Simulation summary

cubic caesium lead bromide, under uniaxial strain of +1% in the [110] direction by PET-MAD-S 1.6 (machine-learned potential) => strain-induced change in total energy 0.206 meV per atom, uniaxial stress (+ tensile, − compressive) 0.159 GPa
WZ gallium monoarsenide, under +3.6% shear between [0001] and [1$\bar{1}$00] by PET-OMAD-S (machine-learned potential) => strain-induced change in total energy 2.865 meV per atom, σ$_{shear}$ 1.123 GPa
trigonal C$_{2}$Ge$_{3}$Pb [#156], -2.25% (11$\bar{2}$0) biaxial strain, out-of-plane dimension fixed by CHGNet 0.3.0 (machine-learned potential) (remark: doubtful: it relaxed to a cell whose proportions differ from the given one's by over 8%) => strain-induced change in total energy 6.591 meV per atom, avg. in-plane stress (+ = tension) -2.416 GPa
monoclinic SnTe$_{4}$Y$_{4}$ [#12], (100) biaxial strain, ε = +1.5% by MACE-MPA-0 (machine-learned potential) => strain-induced change in total energy 3.096 meV per atom, avg. in-plane stress (+ = tension) 0.982 GPa